DFT results

α-cristobalite SiO2(101) with 4.9 single silanols per nm², band of the rock of CH3 bonded to Si (the highest in wavenumber of 3 such; 3 modes per cell) at the reacting site before the step O-SiMe3* + SiCl4 → O-SiCl3* + SiMe3Cl (earlier: SiMe3(NMe2) binds at O-H and loses NMe2 as HNMe2), 1.6 nm² cell by r²SCAN+rVV10 (remark: not checked against measurements) -> surface-normal component of the infrared intensity per cell 25 km/mol